Simulation summary

With r²SCAN, we obtain for an O atom (bonded to 1 In, 1 Ga and 2 Zn at 1.80 to 2.34 Å) in amorphous InGaZnO4 with a low mass density of 5.24 g cm⁻³ (defect-free, quenched sample 5) (remark: such values missed their lab check; a learned potential made the glass; the sign means little, as η is near 1) a C_Q (e²qQ/h) of ¹⁷O of 3.41 MHz and an EFG asymmetry parameter η of 0.93.